Calculated properties

compound	space group	system	theory	total magnetic moment per atom [Bohr magnetons per atom]
Mn2BaF6	P-31m, trigonal	-	DFT-r2SCAN	1.11
VPtS4	Cm	spins parallel	DFT (LDA)	0.14